According to LAK on r2SCAN geometries, an In atom (bonded to 5 O; 2.97 Å from the defect) at an O vacancy holding one H (charge -1; as H on metal; the missing O was bonded to 2 In and 2 Ga; nearest metals Ga at 2.1 Å, In at 2.4 Å, Ga at 2.4 Å, In at 2.8 Å and In at 3.2 Å) in InGaZnO₄ (amorphous, quench rate = 270 K/ps) (remark: such values missed their lab check, which had only other elements; a learned potential made the glass; it may ionize in a larger cell; metals trap two of the electrons, and in HSE06 such forms are almost never as stable as charge +1; includes a lasting rearrangement of the glass) has a QCC C_Q for In-115 of 224 MHz.